Simulation summary

formula; space group; case; functional; remark; result
conversion of adsorbed HCOOH and adsorbed fluorine into adsorbed HCOO and adsorbed HF on W(110); -; -; harmonic transition-state theory on rev-vdW-DF2; this method missed its lab check on barriers; "common logarithm of the rate constant of the forward reaction in s⁻¹ per site, at 200 °C and unit coverages 9.3; common logarithm of the rate constant of the forward reaction in s⁻¹ per site, at 300 °C and unit coverages 10.3; common logarithm of the rate constant of the forward reaction in s⁻¹ per site, at 400 °C and unit coverages 11.0"
amorphous oxide with a metal composition of In:Ga:Zn = 1:1:4; -; "O atom (bonded to 1 In and 3 Zn; 3.90 Å from the defect) at interstitial H (charge -1; as a hydroxyl; nearest metals Zn at 2.4 Å, Zn at 2.5 Å, Ga at 2.5 Å, Ga at 2.8 Å and In at 3.2 Å)"; r2SCAN meta-GGA; "not checked against measurements; a learned potential made the glass; it may ionize in a larger cell; metals trap two of the electrons, and in HSE06 such forms are almost never as stable as charge +1; includes a lasting rearrangement of the glass; without the cell's charged background, about 0.2 eV higher per unit of positive charge; with the core hole its sign may differ"; "O 1s binding energy shift in the initial-state approximation, relative to the O mean in the pristine film -0.86 eV; initial-state oxygen 1s core-electron binding energy minus that of the same atom without the defect -0.01 eV"
underdense amorphous InGaZnO4 of density 5.24 g/cm³; -; O atom (bonded to 1 In, 1 Ga and 1 Zn at 1.86 to 2.11 Å), quenched sample no. 8, free of defects; HSE06 on r²SCAN geometries; "such values missed their lab check; a learned potential made the glass"; oxygen-17 quadrupolar coupling C_Q 3.33 MHz
bare Ru(0001); -; "TiCl4 adsorbed on a full inhibitor layer of acetic acid (bound by AcOH → C2H3O2* + ½ H2; 7.6 per nm²), 1.57 nm² cell"; rev-vdW-DF2//r²SCAN+rVV10; "not checked against measurements; the adsorbed precursor is ionized, so this holds only at about one per cell"; adsorption energy of the intact molecule, negative when bound -0.62 eV
gaseous CoH2F⁻; -; anion of: fluorodihydridocobalt; ωB97M-V//ωB97X-D3(BJ); a structure keeps a stray imaginary mode; ground-state 2S + 1 value 4
gaseous TiCl(NH2)2⁻; -; triplet, anion of: diamidochlorotitanium; ωB97X-D3(BJ); a ground state's spin is unsure; "ZPE correction 1.306 eV; harmonic wavenumber of the lowest-frequency vibration 70 cm⁻¹; maximum harmonic vibrational wavenumber 3646 cm⁻¹"
interstitial H in amorphous Ga-Zn-O with an Ga/Zn atomic ratio of 1/2; -; structure 4, 156 atoms per cell, E_F = E_C, μ = ½E(H2); HISS; "a learned potential made the glass; not checked against measurements"; "formation energy at the most stable site in charge state +1 -0.38 eV; lowest formation energy over sites at charge -1, considering only hydride configurations at -1 -0.14 eV; formation energy at the energetically preferred site for a hydroxyl beside a pair of trapped electrons, net charge -1 0.06 eV"
hydrogen interstitial (H_i) in a-In-Ga-Zn-O with In:Ga:Zn = 2:1:1; -; 171-atom supercell, sample 1; HSE06 + transition-state theory with r²SCAN prefactors; "a learned potential made the glass; the activation energy is too high, to judge by measurements"; "log₁₀(D / cm² s⁻¹) in charge state +1 at 100 °C -16.0; log₁₀(D / cm² s⁻¹) in charge state +1 at 200 °C -12.8; log₁₀(D / cm² s⁻¹) in charge state +1 at 300 °C -10.8; log₁₀(D / cm² s⁻¹) in charge state +1 at 400 °C -9.3"
bare Mo(110); -; "Ga atom (in CH3Ga; bonded to C, and to 4 Mo of the surface) of reacted GaMe3 (split into CH3Ga (on Mo) and 2 × CH3 (on Mo)), coverage 0.89 per nm²"; r²SCAN ΔSCF on r²SCAN+rVV10 geometries; "not checked against measurements; other products may be lower"; "core-level Ga 2p3/2 binding-energy shift (relative to Ga bonded to 3 C in gaseous GaMe3, after adding the adsorbate-free surface's work function) -2.73 eV; initial-state part of the Ga 2p3/2 shift (relative to Ga bonded to 3 C in gaseous GaMe3, after adding the adsorbate-free surface's work function) 0.84 eV; final-state (screening) part of the Ga 2p3/2 shift (relative to Ga bonded to 3 C in gaseous GaMe3, after adding the adsorbate-free surface's work function) -3.57 eV"
zirconium palladium germanide ZrPdGe; Pnma; r2SCAN cell and atomic positions, with c > a > b; r2SCAN meta-GGA; its Fermi surface is small, so slight doping could change this greatly; Sharvin conductance per unit area through the (111) plane 0.0467 ×10¹⁵ S/m²
gas-phase dissociation GaMe(tBu) → GaMe + tBu; -; -; r²SCAN-D4//ωB97X-D3(BJ); not checked against measurements; BDE at 0 K 0.92 eV
rearranged form of hydroxylated hexagonal La2O3(0001), with OH, after adsorbing 6.7 HF per nm²; -; reaction HF(g) → HF(surface, split or whole), 1.20 nm² cell; rev-vdW-DF2//r²SCAN+rVV10; "not checked against measurements; a rebuilt layer, which a real surface needn't reach"; "avg. reaction energy, zero to current coverage -1.81 eV; average reaction energy from 5.0 per nm² to this coverage -1.49 eV"
gas-phase dissociation Si(NMe2)2(OMe) → Si(NMe2)2 + OCH3; -; -; B2GP-PLYP-D3(BJ)//ωB97X-D3(BJ); not checked against measurements; BDE at 0 K 2.94 eV
α-cristobalite SiO2(101) with 4.9 single silanols per nm²; -; ordered monolayer of the aminosilane C15H36N2Si (O-H* + R-SiMe2(NMe2) → O-SiMe2R* + HNMe2, R = 11-aminoundecyl), 2.45 molecules per nm², 2 per cell; rev-vdW-DF2; "this kind of calculation missed its lab check; such tilts were far too large"; mean chain tilt from the substrate normal 61 deg
amorphous oxide with a metal composition of In:Ga:Zn = 2:2:1; -; "O atom (bonded to 1 In, 1 Ga and 1 Zn; 3.54 Å from the defect) at interstitial H (charge +1; as a hydroxyl; nearest metals Ga at 2.4 Å, Ga at 2.4 Å, In at 2.9 Å, In at 3.1 Å and Ga at 3.1 Å)"; LAK on r²SCAN geometries; "such values missed their lab check; a learned potential made the glass"; oxygen-17 quadrupolar coupling C_Q 5.18 MHz
gas-phase reaction PdMe2(PMe3)2 → PdMe(PMe3)2 + Me; -; -; ωB97M-V//PBE0-D3(BJ); not checked against measurements; "bond dissociation enthalpy at 298 K 232.7 kJ mol⁻¹; reaction free energy at 298 K and 1 bar 177 kJ mol⁻¹; reaction free energy at 500 K and 1 bar 140 kJ mol⁻¹; reaction free energy at 700 K and 1 bar 104 kJ mol⁻¹"
gaseous HfCl2(acac); -; name: (acetylacetonato)dichlorohafnium; ωB97M-V//ωB97X-D3(BJ); "not checked against measurements; a ground state's spin is unsure"; EA_ad 0.77 eV
β-Si3N4(0001) surface with 6.0 NH2 and 6.0 NH groups per nm²; -; "N atom (in Cl2H2HfN; bonded to 2 H and Hf; accepting an H bond from N) of the adsorbed product of the step N-HfCl3* + NH3 → N-HfCl2(NH2)* + HCl (earlier: HfCl4 binds at N-H and loses Cl as HCl), surface coverage 0.67 nm⁻²"; HSE06 ΔSCF on r²SCAN+rVV10 geometries; "its lab check passed, but had no case like this; the product may have lower forms"; "binding energy E_b of the nitrogen 1s level with respect to the vacuum level of the surface without adsorbates (calibrated to one measured line) 401.16 eV; N 1s relative binding energy (substrate line set to zero) 0.72 eV"
bond scission in a free RuF2(CO) molecule to form RuF2 and CO; -; -; PBE0-D3(BJ)//ωB97X-D3(BJ); not checked against measurements; BDE at 0 K 1.21 eV
the reaction SiH2Cl* → SiHCl* + H* on Si-terminated PtSi(011) (axes b < a < c); -; -; rev-vdW-DF2; not checked against measurements; ΔE of reaction with adsorbates at infinite separation -0.33 eV
gaseous SbCl2(SMe); -; name: dichloro(methanethiolato)antimony; binary-encounter-Bethe (BEB) theory on Hartree-Fock orbitals with an ωB97M-V threshold; not checked against measurements; "peak total electron-impact ionisation cross-section 17.0 Å²; incident electron energy at maximum ionization cross section 65 eV"
gas-phase dissociation InMe3(py)⁺ → InMe2(py)⁺ + CH3; -; py: pyridine; ωB97M-V//ωB97X-D3(BJ); not checked against measurements; reaction energy for dissociation at 0 K 0.39 eV
bare Si(100), with buckled dimers (p(2×2)); -; reaction HfCl4 → HfCl3* + Cl* (dissociative adsorption), 1.18 nm² surface cell; HSE06-D3(BJ)//r²SCAN+rVV10; not checked against measurements; "ΔE_rxn from the separated reactants to the product -1.92 eV; best-site reaction energy, separated reactants to product (best of the sites found) -1.95 eV"
amorphous In-Zn oxide (In:Zn = 1:2); -; "H atom (neighbours Zn at 1.64 Å (which has 3 O), Zn at 1.73 Å (3 O); nearest O at 2.58 and 2.68 Å) at an O vacancy holding one H (charge 0; as H on metal; the missing O was bonded to 1 In and 3 Zn; nearest metals In at 1.9 Å, Zn at 1.9 Å, In at 2.4 Å, In at 2.6 Å and Zn at 3.2 Å)"; r2SCAN meta-GGA; "not checked against measurements; a learned potential made the glass; it may ionize in a larger cell; this form is never the stable one in HSE06"; "isotropic hyperfine coupling a_iso(¹H) 10.6 MHz; A_min(¹H) (hyperfine principal value of smallest magnitude) 9.7 MHz; second-strongest principal hyperfine coupling to the hydrogen-1 nucleus 9.9 MHz; strongest principal hyperfine coupling to the hydrogen-1 nucleus 12.4 MHz"